[r²SCAN] amorphous InGaZnO4 of low density (4.75 g/cm³), O atom (bonded to 2 In and 2 Ga; 3.05 Å from the defect) at an O vacancy (charge 0; the missing O was bonded to 3 In; nearest metals In at 1.7 Å, In at 1.9 Å, In at 2.0 Å, Zn at 3.1 Å and Zn at 3.4 Å) (remark: such values missed their lab check; a learned potential made the glass; the sign means little, as η is near 1): ¹⁷O quadrupolar coupling constant C_Q = 1.88 MHz, EFG asymmetry parameter η = 0.91